Calculated properties

Calculations on an F atom (bonded to C, and to Al of the surface) of intact adsorbed CH2F2 on amorphous Al2O3 with 7.2 OH per nm² (coverage 0.90 per nm²) with HSE06 ΔSCF on r2SCAN+rVV10 geometries (remark: not checked against measurements; one small patch, and a learned potential made the glass; the surface is metastable, as it has a lower form) yield a F 1s BE shift (reference: F attached to C in CH2F2 vapor) of -0.16 eV.
With r2SCAN ΔSCF on r2SCAN+rVV10 geometries, we obtain for an F atom (bonded to Al; accepting 2 H bonds from O) of intact adsorbed AlMe2F on α-cristobalite SiO2(101) slab with single (Q3) silanols at a coverage of 4.9 nm⁻² (coverage 0.61 per nm²) (remark: not checked against measurements) a core-level F 1s binding-energy shift (relative to F bonded to Al in gaseous AlMe2F) of -0.18 eV, an initial-state part of the F 1s shift (relative to F bonded to Al in gaseous AlMe2F) of 0.87 eV and a final-state (screening) part of the F 1s shift (relative to F bonded to Al in gaseous AlMe2F) of -1.05 eV.
With r2SCAN ΔSCF on r2SCAN+rVV10 geometries, we obtain for an F atom (bonded to Hf of the surface) of reacted MoF6 (split into F5Mo (on Hf and O) and F (on Hf)) on pristine monoclinic HfO2(-111) (coverage 0.76 per nm²) (remark: not checked against measurements; other products may be lower) a F 1s BE shift (reference: F attached to Mo in MoF6 vapor) of -4.05 eV, an initial-state component of the F 1s binding energy shift with respect to F bound to Mo in gaseous MoF6 of -2.98 eV and a screening term in ΔEB(F 1s) relative to Mo-bound F in MoF6(g) of -1.07 eV.
With RPBE ΔSCF on r2SCAN+rVV10 geometries, we obtain for an F atom (in F5W; bonded to W, and to Ru of the surface; F-W 2.04 Å, F-surface Ru 2.27 Å; one of 2 alike) of the adsorbed product of the step WF6 → WF5* + F* on bare Ru(0001) (coverage 0.99 per nm²) (remark: not checked against measurements; the product may have lower forms) a F 1s core-electron binding energy shift (ΔCEBE) relative to F bound to W in an isolated WF6 molecule once the adsorbate-free substrate's work function is added of -4.66 eV.
With HSE06 ΔSCF on r2SCAN+rVV10 geometries, we obtain for an F atom (bonded to Si of the surface; one of 2 alike) of reacted SF6 (split into F4S (with no bond to the surface) and 2 × F (on Si)) on Si(100)-(2×1), with one OH and one H on each dimer, and every OH on the same side of the row (coverage 0.85 per nm²) (remark: not checked against measurements; other products may be lower) a F 1s BE shift (reference: F attached to S in SF6 vapor) of -4.79 eV.